Relaxed structures from a DFT study of interstitial H near the interface of amorphous Al2O3 on ZnO(11-20)

They can include metastable forms and reference structures, such as a clean host or a free molecule. Learned potentials proposed many of the starting structures, and made any amorphous part.

A periodic cell (Al50HO139Zn64, net moment 1 μB), relaxed in r2SCAN:
254
Lattice="11.2082 0 0 0 10.4233 0 0 0 24.4161" pbc="T T T"
Zn 7.542 2.719 0.257
O 3.941 7.182 0.512
O 9.656 1.757 0.588
O 7.548 4.65 0.65
Zn 3.821 5.184 0.632
O 7.567 10.081 0.588
Zn 9.555 10.224 0.6
O 3.787 2.094 0.846
Zn 1.874 2.64 0.806
O 1.869 4.64 0.774
O 9.469 7.307 0.848
Zn 2 7.938 0.795
Zn 7.636 7.97 0.834
O 1.996 9.84 0.775
Zn 3.741 0.092 0.946
Zn 9.298 5.281 0.958
O 6.733 2.105 2.156
Zn 6.643 5.217 2.227
Zn 6.734 0.151 2.301
Zn 10.348 2.533 2.253
O 4.739 4.66 2.277
O 6.683 7.211 2.345
Zn 4.832 7.818 2.259
O 4.888 9.805 2.322
O 10.392 9.783 2.333
Zn 1.039 10.411 2.339
O 1.035 1.972 2.381
Zn 4.893 2.698 2.392
O 10.411 4.53 2.357
O 1.128 7.191 2.43
Zn 10.486 7.831 2.441
Zn 1.033 5.241 2.488
Zn 7.619 2.625 3.833
O 3.91 1.959 3.919
O 9.472 1.958 3.909
O 7.59 4.595 3.882
Zn 3.878 5.23 3.944
O 3.913 7.204 3.895
O 7.621 9.785 3.873
Zn 3.913 10.401 3.948
Zn 2.037 2.566 3.967
O 2.035 4.544 3.997
Zn 9.461 5.166 3.99
O 9.488 7.144 3.986
Zn 2.054 7.837 4.026
Zn 7.626 7.803 3.959
O 2.039 9.803 3.955
Zn 9.483 10.407 3.954
O 6.715 1.938 5.471
Zn 10.432 2.547 5.519
Zn 4.854 2.57 5.532
O 4.832 4.548 5.527
Zn 6.699 5.175 5.519
Zn 4.845 7.778 5.541
O 4.855 9.749 5.538
Zn 6.719 10.383 5.519
O 1.091 1.929 5.567
O 10.44 4.524 5.568
Zn 1.091 5.161 5.611
O 1.101 7.137 5.604
O 6.704 7.149 5.574
Zn 10.439 7.763 5.588
O 10.435 9.74 5.553
Zn 1.089 10.379 5.57
O 3.915 1.907 7.132
O 9.52 1.887 7.147
Zn 7.66 2.523 7.089
O 7.654 4.499 7.11
Zn 3.907 5.15 7.144
O 7.656 9.713 7.123
Zn 3.911 10.353 7.143
Zn 2.052 2.537 7.16
O 2.049 4.512 7.207
Zn 9.519 5.121 7.199
O 3.917 7.125 7.168
O 9.51 7.098 7.198
Zn 2.048 7.749 7.208
Zn 7.648 7.74 7.186
O 2.046 9.722 7.167
Zn 9.52 10.333 7.194
O 6.746 1.869 8.73
Zn 4.893 2.522 8.705
Zn 10.469 2.484 8.742
Zn 6.729 5.115 8.711
O 4.865 9.7 8.745
Zn 6.737 10.312 8.745
O 1.136 1.895 8.795
O 4.858 4.499 8.758
O 10.47 4.459 8.809
Zn 1.118 5.104 8.826
O 1.129 7.082 8.84
O 6.723 7.087 8.836
Zn 4.862 7.731 8.773
Zn 10.471 7.712 8.781
O 10.461 9.685 8.818
Zn 1.106 10.34 8.768
O 3.974 1.891 10.33
Zn 2.119 2.537 10.345
Zn 7.726 2.473 10.291
O 7.699 4.449 10.284
Zn 3.913 5.116 10.333
O 7.698 9.634 10.326
Zn 3.904 10.329 10.321
O 9.569 1.786 10.377
Zn 9.572 5.041 10.446
O 9.556 7.03 10.402
O 3.961 7.092 10.443
Zn 2.089 7.719 10.398
Zn 7.698 7.675 10.413
O 2.049 9.681 10.36
O 2.046 4.519 10.48
Zn 9.571 10.217 10.492
Zn 10.58 2.345 11.921
Zn 4.929 2.421 11.942
Zn 6.863 5.072 11.932
O 4.936 9.717 11.911
O 1.264 1.777 12.009
O 6.816 1.791 11.992
O 4.962 4.452 11.963
Zn 10.452 7.6 12.034
Zn 4.893 7.726 12.037
Zn 6.836 10.185 12.006
O 10.537 4.315 12.08
Zn 1.176 10.211 12.051
Zn 1.161 5.098 12.195
O 1.206 7.154 12.194
O 10.514 9.583 12.18
O 6.718 7.03 12.265
O 8.002 4.105 13.133
O 9.238 6.483 13.199
O 8.07 9.245 13.173
O 2.664 9.441 13.169
O 3.729 1.617 13.305
O 9.321 1.526 13.398
Al 7.76 2.411 13.378
O 2.506 4.147 13.358
Al 4.092 4.913 13.422
Al 2.144 2.382 13.479
O 3.687 6.697 13.452
Al 2.26 7.799 13.5
Al 4.166 10.332 13.477
Al 9.648 4.795 13.616
Al 7.87 7.544 13.571
Al 9.602 9.928 13.872
O 0.667 2.78 14.372
O 0.289 5.516 14.353
O 5.508 9.982 14.482
O 11.101 0.247 14.591
Al 10.415 1.929 14.828
O 6.811 1.992 14.794
O 4.899 4.261 14.829
O 9.966 8.327 14.784
H 3.131 6.172 14.931
O 9.588 3.7 15.059
Al 11.174 7.06 15.122
O 1.386 8.129 15.052
Al 1.19 4.229 15.343
O 7.554 7.351 15.335
Al 6.791 0.26 15.378
O 8.558 10.355 15.511
O 2.411 0.444 15.747
Al 1.008 9.88 15.702
O 2.812 5.733 15.751
Al 6.199 3.215 15.93
O 2.464 3.168 16.06
Al 3.851 4.186 16.292
O 6.834 4.881 16.267
Al 9.025 7.863 16.251
Al 6.368 6.579 16.436
O 5.005 7.734 16.419
O 10.133 1.821 16.591
O 10.345 6.71 16.635
Al 9.926 3.571 16.805
Al 3.145 1.572 16.898
O 4.705 2.677 16.871
O 0.298 4.41 16.886
O 6.35 0.106 17.074
Al 9.451 0.196 17.09
Al 3.528 6.826 17.161
O 11.097 9.739 17.199
O 7.314 2.771 17.336
O 4.516 5.367 17.544
O 8.714 8.806 17.683
Al 5.06 9.198 17.669
O 1.782 6.83 17.795
O 3.938 0.109 17.872
Al 7.402 4.599 17.94
Al 0.191 5.947 18.004
O 7.197 6.59 18.034
Al 7.038 1.296 18.24
O 9.167 4.46 18.159
O 2.162 1.64 18.495
O 3.904 7.964 18.527
O 8.685 0.758 18.621
Al 7.606 8.104 18.889
Al 11.106 9.062 18.867
O 2.777 4.182 18.97
Al 4.498 4.504 19.12
O 10.697 7.336 19.138
Al 2.843 0.175 19.228
Al 1.317 3.087 19.157
Al 2.357 7.698 19.233
O 6.177 9.145 19.158
O 6.252 4.164 19.253
O 1.629 9.287 19.326
O 10.857 2.414 19.359
O 0.369 4.779 19.406
Al 9.958 3.979 19.754
O 6.293 1.501 19.925
Al 9.69 1.285 20.098
O 10.383 9.97 20.198
O 8.641 2.795 20.31
O 2.182 6.653 20.542
O 8.169 7.753 20.508
Al 5.743 10.285 20.471
Al 6.976 3.15 20.558
Al 2.344 4.821 20.748
Al 9.81 6.979 20.667
O 3.936 10.325 20.675
O 1.725 3.077 20.931
O 4.206 4.746 20.855
O 9.475 5.252 20.924
O 6.89 4.413 21.823
O 11.046 7.661 21.782
O 6.668 9.675 21.845
O 1.388 0.176 22.035
O 10.155 1.196 21.972
Al 10.883 9.943 21.966
O 5.469 6.869 22.15
Al 7.116 7.81 22.131
Al 1.639 1.978 22.243
Al 5.309 5.108 22.161
Al 1.607 7.118 22.194
O 1.847 5.296 22.425
Al 3.146 10.136 22.36
Al 8.66 4.963 22.539
O 2.939 8.297 22.546
O 3.304 1.6 22.726
O 8.494 6.82 22.789
O 8.788 3.305 23.094
Al 10.12 2.28 23.381
Al 4.587 7.947 23.418
O 10.16 9.246 23.445
O 0.671 2.769 23.533
O 4.641 4.188 23.535
O 6.134 1.596 23.605
O 10.299 5.336 23.608
Al 10.221 7.39 23.572
O 4.529 9.833 23.576
Al 6.37 10.188 23.611
Al 4.563 2.411 23.68
Al 0.837 5.109 23.815
O 6.398 8.27 23.814
O 0.865 7.015 23.942

A periodic cell (Al50HO139Zn64, charge -1), relaxed in r2SCAN:
254
Lattice="11.2082 0 0 0 10.4233 0 0 0 24.4161" pbc="T T T"
Zn 7.537 2.704 0.266
O 3.946 7.17 0.522
O 9.635 1.728 0.609
Zn 3.826 5.17 0.64
O 7.557 10.056 0.603
Zn 9.549 10.194 0.592
O 7.541 4.609 0.732
Zn 1.852 2.622 0.803
O 1.863 4.638 0.785
Zn 2.004 7.94 0.79
Zn 7.636 7.933 0.823
O 1.992 9.837 0.823
Zn 3.741 0.086 0.928
O 3.775 2.091 0.855
Zn 9.295 5.257 0.937
O 9.471 7.29 0.852
O 6.708 2.1 2.197
Zn 6.721 0.149 2.301
Zn 10.328 2.54 2.254
O 4.715 4.669 2.315
Zn 6.622 5.223 2.269
Zn 4.821 7.829 2.257
O 4.868 9.817 2.34
O 10.377 9.786 2.347
Zn 1.02 0.006 2.362
O 1.021 1.992 2.409
Zn 4.87 2.703 2.405
O 10.396 4.537 2.378
O 1.124 7.197 2.438
O 6.673 7.22 2.358
Zn 10.481 7.832 2.435
Zn 1.02 5.245 2.495
O 9.454 1.988 3.926
Zn 7.595 2.649 3.859
O 7.565 4.62 3.931
O 3.897 7.234 3.896
O 7.6 9.816 3.896
Zn 3.889 0.014 3.952
Zn 9.464 0.013 3.956
O 3.889 1.997 3.953
Zn 2.013 2.602 3.994
O 2.007 4.58 4.03
Zn 9.438 5.193 3.996
Zn 3.854 5.259 3.977
O 9.475 7.172 3.99
Zn 7.613 7.833 3.966
Zn 2.036 7.865 4.035
O 2.017 9.834 3.986
Zn 6.693 0.011 5.537
O 6.688 1.989 5.505
Zn 10.408 2.595 5.54
Zn 4.825 7.832 5.538
O 4.827 9.805 5.549
Zn 1.064 0.003 5.596
O 1.07 1.979 5.601
Zn 4.825 2.622 5.575
O 4.792 4.6 5.576
O 10.408 4.571 5.585
Zn 1.06 5.211 5.646
Zn 6.663 5.224 5.557
O 1.083 7.188 5.618
O 6.683 7.2 5.579
Zn 10.42 7.811 5.593
O 10.41 9.789 5.561
Zn 7.627 2.581 7.139
O 7.607 4.558 7.146
O 3.887 7.183 7.138
O 7.628 9.774 7.134
Zn 3.881 0.003 7.159
O 9.492 1.948 7.159
O 3.889 1.981 7.177
Zn 2.018 2.602 7.212
O 2.003 4.575 7.244
Zn 3.866 5.208 7.217
Zn 9.477 5.174 7.224
O 9.485 7.152 7.186
Zn 2.023 7.806 7.242
Zn 7.627 7.8 7.202
O 2.02 9.783 7.184
Zn 9.491 10.395 7.208
O 4.834 9.784 8.742
O 6.707 1.933 8.757
O 1.109 1.959 8.836
Zn 10.429 2.541 8.787
Zn 4.854 2.601 8.79
O 10.421 4.514 8.811
O 4.786 4.575 8.833
Zn 6.658 5.174 8.758
O 1.103 7.141 8.849
O 6.694 7.151 8.815
Zn 4.834 7.81 8.75
Zn 10.448 7.764 8.789
O 10.443 9.739 8.796
Zn 1.083 10.401 8.81
Zn 6.709 10.377 8.778
Zn 1.073 5.16 8.895
Zn 3.875 0.016 10.34
O 7.614 4.496 10.306
O 3.9 7.155 10.323
O 7.667 9.667 10.318
O 9.505 1.788 10.356
O 3.964 1.997 10.415
Zn 7.666 2.521 10.37
Zn 2.097 2.611 10.416
O 9.542 7.087 10.368
Zn 7.672 7.698 10.439
O 2.037 9.737 10.366
O 1.984 4.584 10.53
Zn 9.49 5.098 10.475
Zn 3.869 5.185 10.506
Zn 2.038 7.761 10.465
Zn 9.542 10.219 10.503
Zn 10.543 2.309 11.918
Zn 4.845 7.797 11.936
O 4.917 9.784 11.865
O 1.247 1.829 12.044
O 6.764 1.812 12.032
O 10.442 4.25 11.987
Zn 6.745 5.091 11.995
Zn 6.817 10.217 12.036
Zn 4.884 2.6 12.124
O 4.845 4.585 12.127
Zn 10.428 7.564 12.108
O 10.528 9.582 12.117
Zn 1.176 10.256 12.1
O 6.66 7.094 12.159
O 1.181 7.194 12.236
Zn 1.065 5.105 12.303
O 9.062 6.407 12.969
O 7.915 4.069 13.103
O 8.093 9.222 13.12
O 3.726 6.857 13.195
O 2.648 9.502 13.176
O 3.683 1.633 13.332
O 9.316 1.452 13.368
Al 7.772 2.38 13.418
Al 2.133 2.458 13.537
O 2.448 4.231 13.457
Al 7.827 7.523 13.486
Al 2.314 7.835 13.529
Al 4.166 10.364 13.452
Al 9.554 4.769 13.56
Al 3.997 5.142 13.773
Al 9.664 9.827 13.826
O 11.168 5.409 14.157
O 0.646 2.749 14.44
O 5.534 9.963 14.415
O 11.114 0.205 14.568
O 10.11 8.17 14.612
O 4.971 3.931 14.737
O 6.908 1.871 14.847
Al 10.39 1.879 14.817
O 9.446 3.576 15.003
O 1.457 8.155 15.073
Al 0.171 6.868 15.171
O 7.651 7.298 15.265
Al 6.84 0.142 15.355
Al 1.072 4.254 15.387
O 3.598 5.838 15.472
O 8.6 10.093 15.499
H 1.436 5.835 15.72
Al 1.039 9.867 15.692
O 2.392 0.498 15.806
Al 6.192 3.145 15.889
O 2.465 3.296 16.132
Al 9.141 7.911 16.116
Al 3.943 4.231 16.26
O 6.779 4.858 16.26
Al 6.478 6.593 16.405
O 5.218 7.814 16.448
O 10.002 1.711 16.555
O 10.378 6.706 16.622
Al 9.706 3.457 16.783
Al 3.144 1.637 16.932
O 4.718 2.68 16.948
O 0.092 4.242 16.898
Al 3.671 6.801 16.988
O 6.412 0.082 17.058
Al 9.425 0.09 17.107
O 11.101 9.695 17.182
O 7.354 2.761 17.313
O 4.523 5.35 17.654
O 1.869 6.674 17.718
O 8.749 8.729 17.657
Al 5.109 9.198 17.659
O 4.015 0.14 17.885
Al 0.225 5.847 17.909
Al 7.335 4.608 17.951
O 7.217 6.53 18.052
Al 7.044 1.29 18.22
O 9.086 4.412 18.191
O 3.898 7.985 18.402
O 2.149 1.58 18.53
O 8.668 0.698 18.642
Al 11.146 9.013 18.843
Al 7.637 8.051 18.864
O 2.761 4.09 19.035
Al 4.477 4.422 19.134
O 10.765 7.289 19.113
Al 2.391 7.592 19.12
Al 2.87 0.099 19.189
Al 1.292 3.03 19.165
O 6.213 9.1 19.162
O 6.241 4.101 19.28
O 1.667 9.2 19.288
O 10.837 2.363 19.357
O 0.364 4.736 19.382
Al 9.95 3.941 19.721
O 6.306 1.464 19.924
Al 9.686 1.237 20.094
O 10.419 9.93 20.186
O 8.653 2.75 20.357
Al 5.761 10.246 20.448
O 2.219 6.622 20.509
O 8.207 7.712 20.503
Al 6.984 3.105 20.556
Al 9.861 6.935 20.603
Al 2.332 4.774 20.739
O 3.954 10.276 20.67
O 4.2 4.678 20.887
O 9.499 5.222 20.921
O 1.654 3.048 20.971
O 6.904 4.368 21.84
O 11.049 7.629 21.774
O 6.674 9.646 21.848
O 1.398 0.12 22.046
O 10.143 1.141 21.99
Al 10.889 9.895 21.953
Al 1.628 7.105 22.142
Al 7.132 7.776 22.114
Al 5.318 5.07 22.157
O 5.482 6.832 22.154
Al 1.633 1.922 22.251
Al 3.165 10.1 22.331
O 1.848 5.292 22.422
Al 8.667 4.935 22.504
O 2.96 8.265 22.547
O 3.312 1.568 22.725
O 8.474 6.772 22.82
O 8.817 3.308 23.145
Al 10.122 2.233 23.392
Al 4.597 7.916 23.411
O 10.152 9.211 23.443
O 6.132 1.572 23.634
O 0.677 2.66 23.573
O 4.659 4.17 23.562
O 10.322 5.336 23.621
Al 10.216 7.36 23.556
O 4.53 9.807 23.586
Al 6.372 10.158 23.609
Al 4.558 2.392 23.683
Al 0.859 5.165 23.828
O 6.4 8.245 23.813
O 0.88 7.032 23.934

A periodic cell (Al50HO139Zn64, charge -1), relaxed in r2SCAN:
254
Lattice="11.2082 0 0 0 10.4233 0 0 0 24.4161" pbc="T T T"
Zn 7.533 2.724 0.254
O 9.68 1.742 0.612
Zn 3.824 5.176 0.641
O 3.957 7.179 0.551
O 7.578 10.076 0.608
Zn 9.569 10.216 0.591
O 7.545 4.629 0.725
Zn 1.865 2.619 0.792
O 1.872 4.638 0.816
O 9.477 7.301 0.848
Zn 2.015 7.95 0.789
Zn 7.65 7.959 0.844
O 2.01 9.851 0.812
O 3.787 2.092 0.858
Zn 9.303 5.264 0.924
Zn 3.76 0.094 0.963
O 6.728 2.115 2.191
Zn 6.742 0.164 2.305
Zn 10.354 2.556 2.254
O 4.732 4.68 2.313
Zn 6.635 5.239 2.265
Zn 4.838 7.835 2.274
O 10.397 9.793 2.345
Zn 1.039 0.014 2.357
O 1.043 1.997 2.41
Zn 4.889 2.719 2.394
O 10.407 4.553 2.371
O 1.139 7.214 2.446
O 6.691 7.233 2.374
Zn 10.495 7.84 2.428
O 4.895 9.822 2.359
Zn 1.03 5.261 2.502
Zn 7.622 2.661 3.849
O 3.914 2.004 3.944
O 9.479 1.999 3.925
O 7.587 4.63 3.921
O 3.917 7.244 3.919
O 7.628 9.829 3.896
Zn 3.913 0.024 3.964
Zn 9.492 0.025 3.953
Zn 2.038 2.609 3.988
O 2.031 4.586 4.018
Zn 9.455 5.207 3.988
Zn 3.873 5.27 3.97
O 9.496 7.186 3.993
Zn 7.636 7.848 3.975
Zn 2.058 7.881 4.035
O 2.041 9.847 3.983
Zn 6.721 0.021 5.533
O 6.72 1.999 5.5
Zn 10.438 2.607 5.533
Zn 6.69 5.235 5.545
Zn 1.092 0.016 5.595
O 1.097 1.989 5.598
Zn 4.857 2.634 5.553
O 4.824 4.61 5.56
O 10.432 4.584 5.573
Zn 1.081 5.224 5.618
O 1.107 7.201 5.62
O 6.71 7.21 5.59
Zn 4.85 7.837 5.559
Zn 10.444 7.823 5.591
O 4.858 9.809 5.553
O 10.439 9.8 5.559
O 3.92 1.978 7.146
Zn 7.665 2.591 7.126
O 7.641 4.566 7.126
O 7.663 9.785 7.127
Zn 3.914 0.003 7.162
O 9.529 1.959 7.158
Zn 2.052 2.602 7.211
O 2.045 4.576 7.19
Zn 3.9 5.216 7.195
Zn 9.503 5.189 7.207
O 3.92 7.192 7.172
O 9.513 7.167 7.192
Zn 2.056 7.823 7.232
Zn 7.652 7.814 7.208
O 2.05 9.796 7.184
Zn 9.526 10.407 7.205
Zn 4.9 2.603 8.735
Zn 6.712 5.189 8.741
O 4.872 9.77 8.737
O 6.755 1.941 8.752
O 1.148 1.959 8.837
Zn 10.48 2.554 8.774
O 10.454 4.529 8.791
O 4.848 4.575 8.791
Zn 1.101 5.184 8.808
O 1.135 7.167 8.844
O 6.73 7.163 8.83
Zn 4.86 7.797 8.803
Zn 10.477 7.784 8.788
O 10.478 9.756 8.798
Zn 1.125 10.407 8.819
Zn 6.74 10.385 8.765
Zn 3.92 0.002 10.336
O 3.993 1.98 10.334
O 7.691 4.512 10.273
O 7.714 9.697 10.305
O 9.566 1.835 10.371
Zn 7.718 2.539 10.36
Zn 2.124 2.608 10.446
O 2.027 4.582 10.386
O 3.952 7.117 10.402
O 9.572 7.097 10.379
Zn 7.701 7.735 10.444
O 2.08 9.731 10.374
Zn 3.907 5.13 10.45
Zn 9.556 5.104 10.462
Zn 2.097 7.763 10.451
Zn 9.583 10.266 10.493
O 4.955 9.692 11.837
Zn 10.609 2.356 11.923
O 6.832 1.832 12.027
Zn 4.94 2.549 12.004
O 10.543 4.322 12.015
Zn 6.851 5.117 11.97
Zn 4.876 7.709 12.044
Zn 6.827 10.24 12.016
O 1.268 1.811 12.075
O 4.978 4.557 12.055
Zn 10.48 7.624 12.055
O 10.576 9.625 12.112
Zn 1.257 10.258 12.123
Zn 1.142 5.136 12.188
O 6.744 7.1 12.186
O 1.231 7.188 12.217
O 8.034 4.103 13.046
O 2.57 4.159 13.003
O 3.74 1.541 13.142
O 9.19 6.469 13.074
O 8.116 9.287 13.09
O 2.688 9.415 13.219
O 9.35 1.478 13.391
Al 7.812 2.435 13.439
O 3.765 6.777 13.408
Al 4.207 10.304 13.403
Al 7.897 7.588 13.511
Al 2.252 2.483 13.555
Al 9.682 4.815 13.579
Al 4 5.001 13.586
Al 2.304 7.761 13.588
Al 9.661 9.958 13.769
O 0.175 5.51 14.298
O 5.567 9.949 14.386
O 0.724 2.854 14.457
O 11.122 0.252 14.592
O 9.979 8.324 14.595
O 6.861 1.946 14.833
Al 10.474 1.948 14.816
O 4.915 4.197 14.846
O 9.486 3.612 14.943
H 2.974 2.92 14.962
Al 11.126 7.048 15.095
O 1.36 8.107 15.087
O 7.541 7.407 15.268
Al 6.773 0.208 15.393
Al 1.193 4.24 15.544
O 2.679 5.392 15.607
O 8.547 10.152 15.565
Al 0.982 9.848 15.734
O 2.343 0.416 15.914
Al 6.086 3.19 15.899
Al 8.98 8.13 16.126
Al 3.628 3.922 16.233
O 6.879 4.846 16.201
Al 6.378 6.543 16.333
O 4.94 7.602 16.328
O 10.01 1.821 16.544
O 10.239 6.894 16.592
Al 9.715 3.58 16.716
O 11.172 4.558 16.744
O 4.578 2.474 16.752
O 2.071 3.156 16.944
Al 3.426 6.568 16.96
O 6.301 0.013 17.074
Al 9.415 0.214 17.128
Al 3.052 1.47 17.117
O 11.037 9.742 17.211
O 7.149 2.744 17.356
O 4.443 5.154 17.45
O 1.687 6.729 17.664
O 8.662 8.794 17.729
Al 4.972 8.995 17.682
Al 7.287 4.597 17.92
Al 0.032 5.975 17.906
O 7.075 6.549 18.008
O 3.905 10.352 17.976
Al 6.951 1.238 18.223
O 9.028 4.405 18.152
O 3.867 7.69 18.445
O 8.627 0.774 18.629
O 2.242 1.517 18.815
Al 7.567 8.025 18.872
Al 11.087 9.032 18.863
Al 1.366 3.121 18.973
O 2.78 4.253 19.145
Al 4.476 4.569 19.143
O 10.655 7.321 19.125
Al 2.3 7.508 19.125
O 0.29 4.765 19.229
O 6.117 9.033 19.177
O 10.863 2.387 19.277
O 6.212 4.163 19.287
O 1.618 9.123 19.327
Al 2.844 10.42 19.356
Al 9.962 3.945 19.673
O 6.269 1.45 19.937
Al 9.705 1.293 20.065
O 10.385 9.969 20.194
O 8.653 2.776 20.341
Al 6.974 3.119 20.531
O 2.127 6.594 20.547
O 8.148 7.684 20.504
Al 5.747 10.214 20.466
Al 9.812 6.938 20.647
Al 2.389 4.771 20.841
O 3.967 10.198 20.763
O 4.251 4.74 20.929
O 9.513 5.211 20.909
O 1.584 3.143 20.959
O 6.928 4.372 21.836
O 11.034 7.622 21.789
O 6.689 9.644 21.859
O 1.404 0.144 22.028
O 10.182 1.201 21.979
Al 10.886 9.947 21.952
Al 7.131 7.781 22.131
Al 1.626 1.97 22.196
Al 5.36 5.083 22.203
O 5.494 6.845 22.194
Al 1.619 7.112 22.184
Al 3.152 10.111 22.401
Al 8.685 4.925 22.49
O 1.947 5.32 22.522
O 2.946 8.271 22.601
O 3.302 1.594 22.718
O 8.499 6.778 22.802
O 8.815 3.308 23.16
Al 10.149 2.267 23.397
Al 4.603 7.926 23.44
O 10.157 9.239 23.434
O 6.136 1.577 23.636
O 0.702 2.701 23.568
O 4.692 4.169 23.59
O 10.334 5.324 23.614
Al 10.222 7.378 23.554
O 4.54 9.818 23.62
Al 6.385 10.168 23.618
Al 4.562 2.394 23.683
O 6.414 8.259 23.837
Al 0.869 5.154 23.854
O 0.86 7.038 23.962
